DFT results

| Crystal | Space group | Method | Remark | E$_{mix}$ (ref. Au$_3$In and Au$_3$Sb, both Pmmn) [meV atom⁻¹] |
|---|---|---|---|---|
| Au$_{12}$In$_3$Sb | Fmm2 | PET-OMat-S (machine-learned potential) | doubtful: the cell and its end members may not have kept one structure | 0.372 |